Simulation summary

At the r²SCAN level, TlInS (Cmcm) (on the lattice of KInS) shows a DOS within ~0.2 eV of EF of 0.106 states/eV per atom.
According to OFR2, A15 Nb3Ge (Pm-3n) (+3% uniaxial strain along [001]) has a DOS within ~0.2 eV of EF of 1.147 states/eV per atom and a σ (uniaxial, tension positive) of 5.359 GPa.
According to GGA-PBEsol, BaTiAs2 (P63/mmc) (+3.6% (0001) biaxial strain) (remark: doubtful) has a DOS within ~0.2 eV of EF of 0.333 states/eV per atom.
According to r²SCAN, W2Co3Al (Cmmm) (keeping the Ti2Co3Al lattice) has a DOS within ~0.2 eV of EF of 0.310 states/eV per atom, a spin polarisation near the Fermi level of 25.62 % and a largest on-site spin moment of 1.623 μ_B.
At the BEEF-vdW level, Sc2AgIn (Fm-3m) shows a DOS within ~0.2 eV of EF of 1.025 states/eV per atom and a Fermi velocity averaged over the Fermi surface of 2.021 10⁵ m/s.
At the r2SCAN+D3(BJ) level, GeHf2SiSb2 (P-4m2) (keeping the GeNb2SiSb2 lattice) shows a DOS within ~0.2 eV of EF of 0.283 states/eV per atom.
At the r²SCAN level, ZrTiNi2Ge4 (P4mm) (at 20 gigapascals) shows a DOS within ~0.2 eV of EF of 0.607 states/eV per atom.
According to mBEEF, Ga2AlAsSb2 (I-4m2) (-3% [110] uniaxial strain) has a DOS within ~0.2 eV of EF of 0.362 states/eV per atom and a σ (uniaxial, tension positive) of -3.404 GPa.
According to r²SCAN, TiV4W (F-43m) (under biaxial strain of +2% in the (001) plane, other dimensions fixed) has a DOS within ~0.2 eV of EF of 1.649 states/eV per atom, an E_strained − E_unstrained of 14.44 meV atom⁻¹ and a ⟨σ∥⟩ (tension positive) of 7.662 GPa.
At the rMS-RPBEl level, Zr3MoRu2 (P4/mmm) shows a DOS within ~0.2 eV of EF of 0.679 states/eV per atom.
According to LDA, Ti4InGeN2 (P-6m2) has a DOS within ~0.2 eV of EF of 0.530 states/eV per atom.
At the HSE06 level, TiTaMnNi (F-43m) (under biaxial strain of +1% in the (001) plane, other dimensions fixed) shows a DOS within ~0.2 eV of EF of 0.861 states/eV per atom, a Fermi velocity averaged over the Fermi surface of 3.372 10⁵ m/s, an E_strained − E_unstrained of 3.749 meV atom⁻¹ and a ⟨σ∥⟩ (tension positive) of 4.400 GPa.
At the AM05 level, WMoSn (I4/mmm) (at 3 gigapascals) shows a DOS within ~0.2 eV of EF of 0.314 states/eV per atom.
According to AM05, YSi2 (P6/mmm) (uniaxially strained by +3.6% along [1-100], zero transverse strain) has a DOS within ~0.2 eV of EF of 0.572 states/eV per atom and a Fermi velocity averaged over the Fermi surface of 6.848 10⁵ m/s.
According to rMS-RPBEl, ZrRh (Pnma) has a DOS within ~0.2 eV of EF of 0.522 states/eV per atom.
At the GGA-PBEsol level, La2InGa3Al4 (Amm2) (uniaxially strained by +1.6% along [001], zero transverse strain) shows a DOS within ~0.2 eV of EF of 0.500 states/eV per atom, an E_strained − E_unstrained of 1.787 meV atom⁻¹ and a σ (uniaxial, tension positive) of 1.551 GPa.
At the TM level, Pb4HgTeSe4 (I4/m) shows a DOS within ~0.2 eV of EF of 0.140 states/eV per atom.
According to GGA-PBEsol, ErNbSi (P4/nmm) has a DOS within ~0.2 eV of EF of 3.036 states/eV per atom, a spin polarisation near the Fermi level of -78.21 % and a largest on-site spin moment of 2.514 μ_B.
At the rSCAN level, Mo (Fd-3m) shows a DOS within ~0.2 eV of EF of 1.373 states/eV per atom.
According to vdW-DF-cx, WRuCu2 (Ama2) (remark: doubtful) has a DOS within ~0.2 eV of EF of 0.663 states/eV per atom.
As measured, unstrained Pd (Fm-3m) has a plasma energy of 6.5 eV (crystalline, Drude fit), a plasma energy of 5.5 eV and a plasma energy of 5.67 eV (from infrared Drude fit, optical). At the rSCAN level, Pd (Fm-3m) (+1.6% uniaxial strain along [111], other dimensions held) shows a DOS within ~0.2 eV of EF of 2.192 states/eV per atom, a Fermi velocity averaged over the Fermi surface of 2.882 10⁵ m/s, a direction-averaged Drude plasma frequency of 7.239 eV, a free-carrier plasma energy in the ab plane of 7.346 eV, a c-axis Drude plasma frequency of 7.020 eV and a direction-averaged ρλ of 4.448 10⁻¹⁶ Ω m².
According to MGGAC, Mg2Sc2Pt4B (I4/mmm) has a DOS within ~0.2 eV of EF of 0.414 states/eV per atom.
According to GGA-PBEsol, Y2Co2RhGe (C2/m) has a DOS within ~0.2 eV of EF of 0.869 states/eV per atom.
At the WC level, BaGa2Sn3 (P6/mmm) (remark: doubtful) shows a DOS within ~0.2 eV of EF of 0.470 states/eV per atom.
At the mBEEF level, HfZrMoRh (P4mm) (at 9 gigapascals) shows a DOS within ~0.2 eV of EF of 0.792 states/eV per atom and a Fermi velocity averaged over the Fermi surface of 3.477 10⁵ m/s.
According to mBEEF, W3NbC4 (P-6m2) has a DOS within ~0.2 eV of EF of 0.304 states/eV per atom.
At the LDA level, CaGeC (P4/nmm) shows a DOS within ~0.2 eV of EF of 0.294 states/eV per atom.
At the LDA level, NiGaP (F-43m) shows a DOS within ~0.2 eV of EF of 0.288 states/eV per atom, a Fermi velocity averaged over the Fermi surface of 6.414 10⁵ m/s, an arithmetic mean of the Voigt and Reuss shear moduli of 39.18 GPa, an E_Hill of 108.3 GPa, a C11 of 190.0 GPa and a C12 of 134.1 GPa.
According to WC, Ti2GeN (P63/mmc) has a DOS within ~0.2 eV of EF of 0.538 states/eV per atom.
At the WC level, Ag2SbTe (P-6m2) shows a DOS within ~0.2 eV of EF of 0.487 states/eV per atom.
According to LAK, V4MoAl (P4/mmm) has a DOS within ~0.2 eV of EF of 0.773 states/eV per atom.
According to LDA, AlB3P2Sb2 (Cmm2) has a DOS within ~0.2 eV of EF of 0.044 states/eV per atom.